crystal, case, method, remark, result
β-Si₃N₄(0001) slab with coverages of 6.0 nm⁻² for Si-H and 6.0 nm⁻² for NH, "tricarbonyl(2,3-dimethylbutadiene)ruthenium adsorbed, supercell area of 1.50 nm²", transition-state theory on HSE06-D3(BJ)//r2SCAN+rVV10, not checked against measurements, log10 of the rate constant of molecular desorption in s⁻¹ (150 °C) 10.7; log10 of the rate constant of molecular desorption in s⁻¹ (250 °C) 12.1; log10 of the rate constant of molecular desorption in s⁻¹ (350 °C) 13.1
"AlN(0001), with NH2 on three in four of the top Al atoms and NH3 on the rest, carrying the product of N-H* + Ru(acac)2(CO)2 → N-Ru(acac)(CO)2* + Hacac", "H2 adsorbed, 1.00 nm² cell", transition-state theory on ωB97M-V//r2SCAN+rVV10, not checked against measurements; the polar slab has an unscreened field; the precursor's own reaction is doubtful, log10 of the rate constant of molecular desorption in s⁻¹ (150 °C) 12.9; log10 of the rate constant of molecular desorption in s⁻¹ (250 °C) 13.0; log10 of the rate constant of molecular desorption in s⁻¹ (350 °C) 13.0; log10 of the rate constant of molecular desorption in s⁻¹ (450 °C) 13.0
"Si(100)-2×1:H, with a single H on every dimer atom", "bis(acetylacetonato)dicarbonylruthenium adsorbed, supercell area of 2.36 nm²", transition-state theory on ωB97M-V//r2SCAN+rVV10, not checked against measurements, log10 of the rate constant of molecular desorption in s⁻¹ (150 °C) 11.6; log10 of the rate constant of molecular desorption in s⁻¹ (250 °C) 13.0
a-SiO₂ with a surface OH coverage of 4.1 per nm², "MoO2Cl2 adsorbed on a full inhibitor layer of (dimethylamino)dimethyl(3,3,3-trifluoropropyl)silane (bound by SiMe2(C2H4CF3)(NMe2) + H* → SiC5H10F3* + C2H7N; 2.1 per nm²), supercell area of 1.45 nm²", transition-state theory on r2SCAN+rVV10, not checked against measurements; one patch of a glass that a learned potential made; the slab has a lower form; with estimated vibrations, log10 of the rate constant of molecular desorption in s⁻¹ (250 °C) 12.5
clean TiN (100) facet, "bis(ethylcyclopentadienyl)ruthenium adsorbed on a full inhibitor layer of p-toluidine (bound by toluidine → C7H8N* + ½ H2; 5.6 per nm²), less one molecule per cell,, supercell area of 1.78 nm²", transition-state theory on rev-vdW-DF2//r2SCAN+rVV10, not checked against measurements; with estimated vibrations, log10 of the rate constant of molecular desorption in s⁻¹ (150 °C) 11.8
a-Al₂O₃ with a surface OH coverage of 7.2 per nm², "diethylzinc adsorbed on a full inhibitor layer of aniline (bound by aniline + OH* → C6H6N* + H2O; 4.5 per nm²), supercell area of 1.11 nm²", transition-state theory on optB88-vdW//r2SCAN+rVV10, not checked against measurements; one patch of a glass that a learned potential made; the slab has a lower form; with estimated vibrations, log10 of the rate constant of molecular desorption in s⁻¹ (150 °C) 11.3; log10 of the rate constant of molecular desorption in s⁻¹ (250 °C) 12.4; log10 of the rate constant of molecular desorption in s⁻¹ (350 °C) 13.1
"Ru (0001), bare", "bis(acetylacetonato)dicarbonylruthenium adsorbed on a full inhibitor layer of butanethiol (bound by BuSH → C4H9S* + ½ H2; 5.7 per nm²), supercell area of 1.57 nm²", transition-state theory on optB88-vdW//r2SCAN+rVV10, not checked against measurements; with estimated vibrations, log10 of the rate constant of molecular desorption in s⁻¹ (150 °C) 10.3; log10 of the rate constant of molecular desorption in s⁻¹ (250 °C) 11.9; log10 of the rate constant of molecular desorption in s⁻¹ (350 °C) 13.0
"4H-SiC(0001), with one H on each top Si atom", "(cyclopentadienyl)tris(dimethylamido)hafnium adsorbed, 0.98 nm² cell", transition-state theory on r2SCAN+rVV10, not checked against measurements; on the hexagonally stacked one of this polytype's two terraces, log10 of the rate constant of molecular desorption in s⁻¹ (150 °C) 12.7
"W (110), bare", "bis(cyclopentadienyl)dihydridomolybdenum adsorbed on a full inhibitor layer of butanethiol (bound by BuSH → C4H9S* + ½ H2; 6.1 per nm²), less one molecule per cell,, supercell area of 1.48 nm²", transition-state theory on rev-vdW-DF2//r2SCAN+rVV10, not checked against measurements; the reference layer relaxed to a lower form; with estimated vibrations, log10 of the rate constant of molecular desorption in s⁻¹ (150 °C) 12.9
"OH-terminated wz-CoO(0001), 5.7 bridge-bonded OH per nm², a model for cobalt's native oxide", "tetrakis(dimethylamido)hafnium adsorbed on a full inhibitor layer of ethanol (bound by EtOH + OH* → C2H5O* + H2O; 5.7 per nm²), less one molecule per cell,, supercell area of 1.40 nm²", transition-state theory on r2SCAN+rVV10, not checked against measurements; with estimated vibrations, log10 of the rate constant of molecular desorption in s⁻¹ (150 °C) 12.5
"amorphous MoO3 with 4.1 OH per nm² (a model of molybdenum's native oxide), carrying the product of MoOCl4 → MoOCl3* + Cl*", "H2 adsorbed, 1.46 nm² cell", transition-state theory on optB88-vdW//r2SCAN+rVV10, not checked against measurements; one patch of a glass that a learned potential made; the precursor's own reaction is doubtful, log10 of the rate constant of molecular desorption in s⁻¹ (150 °C) 12.0; log10 of the rate constant of molecular desorption in s⁻¹ (250 °C) 11.8; log10 of the rate constant of molecular desorption in s⁻¹ (350 °C) 11.7; log10 of the rate constant of molecular desorption in s⁻¹ (450 °C) 11.6
"Cu (111), bare", "tricarbonyl(trimethylenemethane)ruthenium adsorbed on a full inhibitor layer of thiophene (bound by thiophene → C4H3S* + ½ H2; 4.7 per nm²), less one molecule per cell,, supercell area of 1.48 nm²", transition-state theory on rev-vdW-DF2//r2SCAN+rVV10, "not checked against measurements; the inhibitors move aside, over an unknown barrier; with estimated vibrations", log10 of the rate constant of molecular desorption in s⁻¹ (150 °C) 12.2
a-HfO₂ with a surface OH coverage of 6.7 per nm², "trimethylgallium adsorbed on a full inhibitor layer of (dimethylamino)trimethylsilane (bound by SiMe3(NMe2) + H* → SiC3H9* + C2H7N; 2.5 per nm²), supercell area of 1.19 nm²", transition-state theory on HSE06-D3(BJ)//r2SCAN+rVV10, not checked against measurements; one patch of a glass that a learned potential made; with estimated vibrations, log10 of the rate constant of molecular desorption in s⁻¹ (150 °C) 10.6; log10 of the rate constant of molecular desorption in s⁻¹ (250 °C) 12.5
"Mo (110), bare", "tris(tert-butoxy)(hydroxy)silane adsorbed on a full inhibitor layer of butanethiol (bound by BuSH → C4H9S* + ½ H2; 5.9 per nm²), less one molecule per cell,, supercell area of 1.54 nm²", transition-state theory on r2SCAN+rVV10, not checked against measurements; with estimated vibrations, log10 of the rate constant of molecular desorption in s⁻¹ (150 °C) 11.8
"ZnO(0001) (wurtzite, hydroxylated, bridging OH 5.6/nm²)", "HfCl4 adsorbed on a full inhibitor layer of butanethiol (bound by BuSH + OH* → C4H9S* + H2O; 5.5 per nm²), supercell area of 1.44 nm²", transition-state theory on optB88-vdW//r2SCAN+rVV10, not checked against measurements; the polar slab has an unscreened field; with estimated vibrations, log10 of the rate constant of molecular desorption in s⁻¹ (150 °C) 12.5
"Si₀.₅Ge₀.₅(100) with OH on the Si end and H on the Ge end of each dimer, placed on alternate sides of the row", "bis(ethylcyclopentadienyl)ruthenium adsorbed on a full inhibitor layer of (dimethylamino)trimethylsilane (bound by SiMe3(NMe2) + H* → SiC3H9* + C2H7N; 3.3 per nm²), supercell area of 1.22 nm²", transition-state theory on ωB97M-V//r2SCAN+rVV10, not checked against measurements; one random arrangement of the alloy; with estimated vibrations, log10 of the rate constant of molecular desorption in s⁻¹ (150 °C) 11.8